Computed values

We ran r²SCAN+rVV10 on t-ZrO2:Sr (P42/nmc) with 3.12% Sr on the cation sublattice and 1.56% charge-compensating V_O on the O sublattice (coherent with the (001) plane of the polar phase at +1% biaxial strain, in its own most stable orientation, one SQS supercell (Zr31SrO63)) (remark: not checked against measurements; the tetragonal cell is distorted, and is tetragonal only on average) and found that its ε_∞ (mean) is 4.96.
When acetylacetone (enol) adsorbed on Ru(0001), with a quarter layer of O in hcp hollows (2×2) (coverage 0.99 per nm², intact) is calculated with r²SCAN+rVV10, the E_def(surface) is 0.06 eV, the adsorbate deformation energy is 0.19 eV, the adsorbate-slab interaction energy, excluding deformation energies is -1.56 eV and the adsorption energy contribution from nonlocal vdW correlation is -0.48 eV.
We ran PBEsol on C at the coincidence interface of Mo(110) with TiN(001) (one solute atom per 0.84 nm², matched at 12:10 surface cells, rotated by 26.2°, TiN strained by -1.9% and -4.1%) (remark: the same calculation in r2SCAN missed its lab check; an idealized interface, with no sites tried inside the TiN; the fracture surfaces are metastable) and found that its free-surface minus interface segregation energy per solute atom (Rice-Wang, negative = embrittling), with the solute on the Mo fracture surface is 0.36 eV.
We ran HSE06 ΔSCF on r²SCAN+rVV10 geometries on a C atom (in C4H11O2Si; bonded to 3 H and O) of the adsorbed product of the step O-Si(nPr)(OMe)2* + H2O → O-Si(nPr)(OH)(OMe)* + MeOH (earlier: Si(nPr)(OMe)3 binds at O-H and loses OMe as MeOH) on hydroxylated α-cristobalite SiO2(101) (single silanols, 4.9 OH/nm²) (adsorbate coverage of 0.61 per nm²) (remark: not checked against measurements; the product may have lower forms) and found that its core-level C 1s binding-energy shift (relative to C bonded to 3 H and O in gaseous Si(nPr)(OMe)3) is -0.20 eV.
When the gas-phase protonolysis TS for BCl3 + HI → BCl2I + HCl (on the singlet potential energy surface) is calculated with ωB97X-D3(BJ), the imaginary frequency ν‡ (absolute value) is 935 cm^-1 and the Hirshfeld charge of the first reactant fragment is -0.13 e.
When a surface Si atom (bonded to 3 Co and 3 Si, and to O of the adsorbate; 0.1 Å below the adsorbate-free surface's top heavy atom) beside reacted CF3COOH (split into OH (on Co and Si) and C2F3O (on Co and Si)) on CoSi2(111) without adsorbates, its outer trilayer consisting of one Co plane between two Si planes (adsorbate coverage of 0.91 per nm²) is calculated with r²SCAN+rVV10 (remark: other products may be lower), the shortest Si–Co bond length is 2.23 Å, the max. Si-Co bond distance is 2.35 Å, the length of the shortest silicon–silicon bond is 2.53 Å, the maximum Si–Si bond length is 2.61 Å and the surface–adsorbate Si–O bond length is 1.77 Å.
When the MnP-type RhSi(011) slab with one Hf-for-Si substitution 2.6 Å from its Si-terminated surface (lattice constants ordered b < a < c) is calculated with r²SCAN+rVV10 on rescaled rev-vdW-DF2 geometries (remark: the same calculation in rev-vdW-DF2 missed its lab check on pure metals), the E_f(Hf_Si) with respect to solid Hf and Si is 0.21 eV.
We ran PBEsol + a Boltzmann size-effect model on hexagonal HfRuP (monocrystalline with (0001) top facet, current flow in the plane of that facet and normal to [11-20], zero surface specularity) (remark: not checked against measurements; its bulk resistivity comes from a calculation that missed its lab check; the lattice has imaginary phonons at 295 K in one or more functionals; the mean free path is too short for Boltzmann transport to be reliable) and found that its resistivity at 295 K for a film thickness of 5 nm is 476 μΩ-cm, its resistivity at 295 K for a film thickness of 10 nm is 448 μΩ-cm and its resistivity at 295 K for a film thickness of 20 nm is 436 μΩ-cm.
We ran B3LYP-D4/C-PCM on the second transition state in the aqueous cleavage of the Si-O bond of Si(OSi(OH)3)2F-OSi(OH)3 (a cluster model of SiO2) by HF (3 further explicit waters, etchant at 1 mol/L, associative path; at this point: H transfer) and found that its Si–O_LG distance (LG: leaving group) is 1.890 Å and its imaginary frequency (absolute value) is 514 cm^-1.
We ran RPBE on Al monovacancy diffusion within the plane of the Σ3(111)[1-10] STGB in NiAl (CsCl prototype) (remark: not checked against measurements) and found that its migration barrier E_m, [1-10] direction is 1.46 eV, its migration barrier E_m, [11-2] direction is 1.46 eV, its lowest-direction migration energy relative to bulk is -0.19 eV and its migration barrier in the easiest direction minus the bulk's, plus the segregation energy is -0.36 eV.
We ran r²SCAN+rVV10 on polar orthorhombic (Pca21) HfO2 with Ce on 18.8% of the cation sites (unstressed, disorder represented by a single Hf26Ce6O64 quasirandom cell) and found that its volume per cation site is 34.66 Å³ and its mean displacement of the anions along the polar axis from the cubic fluorite positions is 0.254 Å.
We ran r²SCAN+rVV10 on the reaction Si-C + H2O → Si-OH + H-C of one molecule with one Si-C bond in amorphous SiCN:H with a hydrogen content of 21 at.% (simulation cell Si46N32C26H28) (at one 1.92 Å bond picked as typical, with the attacked Si bonded to 1 H, 1 N and 2 C, and the leaving C to 4 Si at angles of 97°, 111° and 119° to the bond, at the transition state) (remark: the glass is a bond-switching model) and found that its imag. freq. (rest of host fixed) is 1305 cm^-1, its interatomic distance from the attacked Si center to the leaving-group C is 2.35 Å, its distance between the attacked Si and the O of the molecule is 1.78 Å, its interatomic distance between the reacting molecule's O and the migrating H is 1.23 Å and its leaving C–transferred H separation is 1.43 Å.